Within PBEsol with the coupling to phonons, Pb6Sn (R-3m, no. 166) is found to have an electronic heat capacity coefficient γel of 17.57 mJ/(mol K²).
Within r²SCAN+rVV10, Sc2Sn3S7 (C2/m) is found to have a volume per atom of 25.1 A^3/atom.